DFT results

At the HSE06 (relaxed in HSE06) level, the +2 charge state of the peroxide created when holes self-trap in amorphous 4:1:1 In-Ga-Zn oxide (remark: a learned potential made the glass; not checked against measurements, and a related check on crystals missed) shows a standard deviation over sites at the top of the valence band of the effective correlation energy U of 0.33 eV. According to HSE06 (relaxed in HSE06), self-trapped holes (a peroxide at charge +2) in amorphous In-Zn oxide (In:Zn = 2:1) (remark: a learned potential made the glass; not checked against measurements, and a related check on crystals missed) has a standard deviation over sites at the top of the valence band of the effective correlation energy U of 0.27 eV. At the HSE06 (relaxed in HSE06) level, the peroxide state of self-trapped holes (charge +2) in amorphous Ga-Zn oxide with cation ratio Ga:Zn = 1:5 (remark: a learned potential made the glass; not checked against measurements, and a related check on crystals missed) shows a standard deviation over sites at the top of the valence band of the effective correlation energy U of 0.32 eV. At the HSE06 (relaxed in HSE06) level, the +2 charge state of the peroxide created when holes self-trap in amorphous 10:1:1 In-Ga-Zn oxide (remark: a learned potential made the glass; not checked against measurements, and a related check on crystals missed) shows a standard deviation over sites at the top of the valence band of the effective correlation energy U of 0.15 eV.